{"formula": "bare Cu(100) slab", "case": "recoil ejection of Cu from the surface, initial kinetic energy 6.872 eV on the highest Cu atom (Cu-Cu bonds to the surface: 8), velocity 25° from the outward normal at a random open azimuth, 1.01 nm² cell, 0 K, one trajectory", "xc": "r²SCAN molecular dynamics", "remark": "may be off, as the trajectory didn't conserve energy well", "potential energy change at 117.27 fs [eV]": 4.25, "potential energy change at 146.77 fs [eV]": 4.63, "potential energy change at 177.78 fs [eV]": 4.78}
{"formula": "bare α-Al2O3(0001)", "case": "C atom (bonded to O and Co, and to O of the surface) of intact adsorbed dicobalt hexacarbonyl tert-butylacetylene, coverage 0.73 per nm²", "xc": "r²SCAN ΔSCF on r²SCAN+rVV10 geometries", "remark": "its lab check passed, but had no case like this; a bond of the surface opens; less sure, as electrons probably drifted into a level that the hole pulls down", "C 1s binding energy (referenced to the vacuum level of the adsorbate-free surface, calibrated to one measured line) [eV]": 293.27}
{"formula": "clean NiAl(110) slab", "case": "Cl atom (bonded to W, and to Al of the surface; Cl-W 2.43 Å, Cl-surface Al 2.34 Å; one of 2 alike) of intact adsorbed WOCl4, areal coverage of 1.08 per square nanometer", "xc": "r²SCAN on r²SCAN+rVV10 geometries", "remark": "partly dissociated, with a bond stretched by over 18%", "Bader atomic charge q(Cl) in the electronic ground state [e]": -0.69, "final-state Bader charge of Cl, including the core-hole charge [e]": -0.08, "extra electrons in the adsorbate's Bader volumes with the core hole relative to the ground state (overestimate of charge transfer)": 0.62, "spread of initial-state Cl 2p3/2 binding-energy shifts over like sites (maximum minus minimum) [eV]": 0.10}
{"formula": "hexagonal La2O3", "case": "v_O-Y_La complex, charge +1, spin 1/2, on the O site with 6 La at a mean 2.73 Å, about Cs symmetry, nucleus: La with 7 O at 2.35 to 2.74 Å, 7.33 Å from the atom with the most spin", "xc": "HSE06 hybrid DFT", "remark": "the isotropic part lacks core polarization", "¹³⁹La A-tensor principal component (smallest in magnitude) [MHz]": 11.2, "intermediate-magnitude principal value of the ¹³⁹La hyperfine tensor [MHz]": 11.2, "largest-magnitude principal value of the ¹³⁹La hyperfine tensor [MHz]": 11.8}
{"formula": "bare Si(001)-2×1", "case": "band of the Ge-H stretch of GeH2 bonded to C and Si (the lower in wavenumber of 2 such; one mode per cell) at the reacting site after the step GeH3CH3(g) → GeH2CH3* + H* (at the two atoms of one dimer (bare Si and bare Si)), lateral cell size 2.4 nm²", "xc": "r²SCAN+rVV10", "remark": "the product may have lower forms", "harmonic vibrational wavenumber ν̃ [1/cm]": 2089, "anharmonic wavenumber ν̃_anh (Morse approximation) [1/cm]": 2009, "ω_harm (D in place of H) [1/cm]": 1485}
{"formula": "the aqueous oxidation of the Si-Si bond of SiH(SiH3)F-SiH3 (a cluster model of silicon) by H2O2 with NH3", "case": "3 further explicit waters, etchant at 1 mol/L, its parts already together, multistep oxidation", "xc": "ωB97M-V/SMD//B3LYP-D4", "remark": "this method missed its lab check; no saddle was found, so a constrained structure stands in for it", "relative Gibbs energy of TS1 (Si-O bond forming and H transfer, 25 °C, separated reactants taken as zero) [kJ mol⁻¹]": 33.4}
{"formula": "rhenium cluster (n = 3) on a bare monoclinic-phase HfO2(-111) substrate", "case": "putative global minimum, unreacted with the surface", "xc": "DFT (PBEsol)", "remark": "the same calculation in r2SCAN+rVV10 missed its lab check; rests on an intact structure that is metastable against reacting with the surface; the flat form isn't level", "binding energy per atom relative to isolated adatoms (positive = bound) [eV]": 2.40, "E_detach (one atom to an isolated adatom) [eV]": 4.02, "energy per metal atom referenced to the bulk phase of the metal [eV]": 3.67, "Eb = (E_slab + n E_atom − E_cluster/slab)/n [eV]": 5.12}
{"formula": "cubic diamond (C)", "case": "C_i-Ge_C complex, charge +1, spin 1/2, about C1 symmetry, nucleus: Ge with 4 C at 1.78 to 1.82 Å, part of the defect, 2.38 Å from the atom with the most spin", "xc": "DD-PBE0 on HSE06 geometries", "remark": "the isotropic part lacks core polarization", "⁷³Ge isotropic HF parameter a [MHz]": 2.99, "⁷³Ge dipolar hyperfine constant T (A∥ = a_iso + 2T) [MHz]": -0.34}
{"formula": "H3PO4-induced splitting of Ti(OH)3-OTi(OH)3 (TiO2 model cluster) at its Ti–O bond under aqueous conditions", "case": "+1 explicit H₂O, etchant 1 mol/L, metal coordinates the incoming group first", "xc": "ωB97M-V/SMD//B3LYP-D4", "remark": "this method missed its lab check; rough, as its top isn't a saddle; B3LYP-D4 and ωB97M-V disagree, so the saddle may be misplaced; the metal has fewer neighbors than in many solids, so may react far more easily than its film; the metal may hold too few waters; ωB97M-V's barriers on metals are below measured ones; forms with a further bridge, which can be much lower, were left out", "ΔG‡ at 25 °C (maximum rise in G from the reactants or any prior minimum) [kJ mol⁻¹]": 48.4, "common logarithm of the transition-state theory (TST) rate per bond per second in 1 molar etchant at 25 °C": 4.3}
{"formula": "bare Ru(10-10) following chlorine adsorption, 17.4 × 10¹⁴ cm⁻² Cl added", "case": "reaction Cl(g) → Cl(surface), lateral cell area of 0.92 nm²", "xc": "r²SCAN+rVV10", "remark": "this method missed its lab check; a rebuilt layer, which a real surface needn't reach; its electronic state is in doubt; r2SCAN+rVV10's magnetism here may be an artefact", "integral reaction energy at this coverage, averaged from zero coverage [eV]": -2.90}
{"formula": "bixbyite In2O3", "sg": "Ia-3", "case": "Zn_In-N_O complex, Q = +2, S = 1, In site, CN 6, avg. d(In–O) = 2.19 Å, ~C1", "xc": "PBEsol on HSE06 geometries", "total net spin on indium atoms [electrons]": 0.07, "total net spin on nitrogen atoms [electrons]": 1.11, "total net spin on oxygen atoms [electrons]": 0.77, "total net spin on zinc atoms [electrons]": 0.04}
{"formula": "(111) face of bare iridium", "case": "ordered monolayer of the phosphonic acid C12H11O3P (R-PO(OH)2 → RPO3H* + ½ H2, R = biphenyl-4-yl), 2-molecule cell, 5.24 molecules/nm²", "xc": "BEEF-vdW on rev-vdW-DF2 geometries", "remark": "not checked against measurements", "substrate work function before coating [eV]": 5.71}